First-principles data

Q: What does r2SCAN+rVV10 give for C18H8Cl2F3N5O2 in P-1, triclinic?
A: The mean Bader basin volume V_Bader of C is 9.4 Å^3, the mean Bader basin volume V_Bader of H is 6.1 Å^3, the mean Bader basin volume V_Bader of O is 16.5 Å^3, the mean Bader basin volume V_Bader of N is 13.9 Å^3, the mean Bader basin volume V_Bader of Cl is 29.2 Å^3 and the mean Bader basin volume V_Bader of F is 15.1 Å^3.

Q: What does DFT (r2SCAN) give for Na2LiP in P63/mmc?
A: The average QTAIM charge of Na is 0.78 e, the average QTAIM charge of Li is 0.86 e and the average QTAIM charge of P is -2.42 e.

Q: What does r2SCAN shifted to the HSE06 gap give for Ca2TmPaO6 in R3?
A: The refractive index at 589 nm (E ⊥ c) is 1.92 and the c-axis refractive index at 589 nm is 1.90.

Q: What does hybrid DFT (HSE06) give for Fr3Cu3Sb2 in R-3m?
A: The calculated energy gap is 1.82 eV.